Calculated properties

| Formula | Space group | System | Functional | Remark | Result |
|---|---|---|---|---|---|
| monoclinic Pt3Ni5Ge3Si5 | Cm | - | mBEEF | - | density of states within about 0.4 eV of the Fermi energy 0.302 states/eV per atom |
| Nb2VPt | P42/mmc | spins alternating (100) planes | DFT-r2SCAN | - | density of states within about 0.4 eV of the Fermi energy 0.963 states/eV per atom; largest local spin magnetic moment μ_spin 0.681 μB |
| orthorhombic NiAg8In5 | Amm2 | under 20 GPa | DFT-r2SCAN | - | density of states within about 0.4 eV of the Fermi energy 0.288 states/eV per atom |
| orthorhombic V5W3Pd4 | Imm2 | - | AM05 | doubtful: the average over energy may be far from the value at the Fermi level itself, and can even change the other way | density of states within about 0.4 eV of the Fermi energy 0.848 states/eV per atom |
| Ti2NbAl9 | C2/m | +2% biaxial strain in the (001) plane | DFT-PBEsol | - | density of states within about 0.4 eV of the Fermi energy 0.356 states/eV per atom; strain energy 9.017 meV/atom; ⟨σ_∥⟩ (tension positive) 4.636 GPa |
| trigonal TaSn2PtSe8 | P3m1 | - | BEEF-vdW | - | density of states within about 0.4 eV of the Fermi energy 0.220 states/eV per atom |
| cubic LaAg3O4 | Pm-3n | - | DFT-PBEsol | - | density of states within about 0.4 eV of the Fermi energy 0.334 states/eV per atom; G_VRH 27.38 GPa; VRH Young's modulus 77.20 GPa; single-crystal elastic constant C11 202.0 GPa; single-crystal elastic constant C12 112.5 GPa; single-crystal elastic constant C44 19.48 GPa |
| orthorhombic Al6W5Ru | Immm | - | DFT-PBEsol | - | density of states within about 0.4 eV of the Fermi energy 0.696 states/eV per atom |
| rhombohedral ZnNiO2 | R3m | AFM ↑↓↑↓ | DFT-PBEsol | - | density of states within about 0.4 eV of the Fermi energy 0.723 states/eV per atom; largest local spin magnetic moment μ_spin 1.245 μB |
| orthorhombic MgV2O4 | Cmcm | spin-unpolarized | DFT-PBEsol | - | density of states within about 0.4 eV of the Fermi energy 0.580 states/eV per atom; relative energy vs. FM start 14.70 meV per V atom |
| rhombohedral Mn7S2Te5 | R3m | - | DFT-PBEsol | - | density of states within about 0.4 eV of the Fermi energy 0.689 states/eV per atom; spin polarisation of the electronic states near the Fermi level -40.98 %; largest local spin magnetic moment μ_spin 4.276 μB |
| Ti8AgPdZn2 | I4/mmm | +0.5% uniaxial strain along [001] | DFT-r2SCAN | - | density of states within about 0.4 eV of the Fermi energy 0.675 states/eV per atom; strain energy 0.060 meV/atom; σ (uniaxial, tension positive) 0.295 GPa |
| AgBiTe2 | P4/mmm | - | DFT (LDA) | - | density of states within about 0.4 eV of the Fermi energy 0.472 states/eV per atom |
| Mo2InGaO8 | Imm2 | +3% shear strain between [001] and [010] | DFT-PBEsol | - | density of states within about 0.4 eV of the Fermi energy 0.379 states/eV per atom; spin polarisation of the electronic states near the Fermi level 39.58 %; largest local spin magnetic moment μ_spin 0.549 μB; strain energy 3.297 meV/atom; τ 3.126 GPa |
| hexagonal NbSe2 | P6_3mc | +1% [11-20] uniaxial strain | HSE06+D3(BJ) | - | density of states within about 0.4 eV of the Fermi energy 0.603 states/eV per atom |
| monoclinic Y5ScNi2Zn4 | C2/m | +3% (001) biaxial strain | DFT-PBEsol | - | density of states within about 0.4 eV of the Fermi energy 0.735 states/eV per atom; strain energy 14.51 meV/atom; ⟨σ_∥⟩ (tension positive) 3.744 GPa |
| monoclinic ordered HfS1.5Te0.5 | C2/m | - | DFT (LDA) | - | density of states within about 0.4 eV of the Fermi energy 0.158 states/eV per atom |
| monoclinic ZrNbV4 | Cm | - | r2SCAN+SOC | - | density of states within about 0.4 eV of the Fermi energy 1.521 states/eV per atom |
| Nb2WMoSe8 | Pmm2 | - | DFT (LDA) | - | density of states within about 0.4 eV of the Fermi energy 0.413 states/eV per atom |
| trigonal TaMoFe4 | P-3m1 | -1.2% (0001) biaxial strain | DFT-r2SCAN | - | density of states within about 0.4 eV of the Fermi energy 1.003 states/eV per atom; spin polarisation of the electronic states near the Fermi level -5.13 %; largest local spin magnetic moment μ_spin 2.256 μB |
| cubic ZrB12 | Fm-3m | (001) biaxial strain, ε_∥ = +2%, ε_⊥ = 0 | DFT-r2SCAN | - | density of states within about 0.4 eV of the Fermi energy 0.099 states/eV per atom; strain energy 11.14 meV/atom; ⟨σ_∥⟩ (tension positive) 11.03 GPa |
| trigonal HfPtVS6 | P-31m | - | r2SCAN+D3(BJ) | - | density of states within about 0.4 eV of the Fermi energy 0.291 states/eV per atom; spin polarisation of the electronic states near the Fermi level 81.44 %; largest local spin magnetic moment μ_spin 1.200 μB; configurational energy (P312 ordering taken as zero) -17.35 meV/atom |
| monoclinic Ge5Se5S | Cm | - | DFT (LDA) | - | density of states within about 0.4 eV of the Fermi energy 0.408 states/eV per atom |
| rhombohedral Li3PtPd8 | R-3m | - | DFT-HSE06 | - | density of states within about 0.4 eV of the Fermi energy 0.431 states/eV per atom |